Computed values

Crystal; Symmetry; Case; Functional; Remark; Result; observed
tetragonal HfO₂; -; +4.5% shear, axes [100] and [001]; GW (G0W0@PBE); -; theoretical band gap 6.4 eV; unstrained HfO2 (phase not stated): band gap 5.6 eV
Co3NiSi4; R3; -3% biaxial strain in the (0001) plane; DFT-r2SCAN; -; density of states within about 0.2 eV of the Fermi level 0.401 states/eV per atom; -
TaGe; F4̄3m; at a pressure of 4 GPa; PET-OMAD-S (machine-learned potential); without LO-TO splitting; highest zone-center phonon frequency 260 cm-1; -
ordered Hf₀.₅Zr₀.₅Cl₄; P2; under biaxial strain of +2% in the (100) plane, other dimensions fixed; DFT (LDA); -; mean electron effective mass 3.57 m_e; -
Pb₃Y₂Cd₃; P6̄m2; -; PET-OMat-S (machine-learned potential); -; "shear modulus (Hill average) 8.72 GPa; Young's modulus (Hill average) 24.46 GPa; elastic constant C11 55.42 GPa; elastic constant C12 42.74 GPa; elastic constant C13 27.97 GPa; elastic constant C33 68.81 GPa"; -
Ni; -; -; EAM (force field); -; "longitudinal speed of sound in a polycrystal 5.671 km/s; transverse speed of sound in a polycrystal 2.989 km/s; elastic Debye temperature 448.7 K"; longitudinal speed of sound 5.8 km/s (isotropic material), transverse speed of sound 2.96 km/s (293 K, isotropic solid), Debye temperature 375 K (fcc, mean value)
ordered TiSi₀.₅Ge₀.₅; Pmmm; -; DFT-r2SCAN; -; formation energy -0.5 eV/atom; -
ordered Si₀.₅Ge₀.₅; P3̄m1; -; B3LYP; -; theoretical band gap 1.8 eV; Si0.5Ge0.5 (alloy, amorphous): optical gap 1.43 eV (film, hydrogenated a-Si,Ge:H, about 50 at.% Ge, magnetron sputtered, Tauc plot)
hexagonal NiTe; -; biaxially strained by -1.5% in the (0001) plane; DFT (LDA); without LO-TO splitting; highest zone-center phonon frequency 209 cm-1; -
In2ScAl2N5; R3m; -; PET-OMat-S (machine-learned potential); -; volume 14 Å³/atom; -
Pt₂Ag₂Mo₃W; Pmm2; -; PET-OMat-S (machine-learned potential); without LO-TO splitting; highest zone-center phonon frequency 228 cm-1; -
Ti2S2SeTe; -; sheet; DFT-PBE; -; "mean distance to the nearest neighbour 2.501 Å; height between the outermost atoms 3.234 Å; lattice constant a 3.503 Å; lattice constant b 6.128 Å; mean distance from the Ti site to its 6 nearest neighbours 2.553 Å"; -